Computed values

Q: What does WC give for CdPbSSe [No. 25]?
A: The energy of formation is -0.51 eV per atom.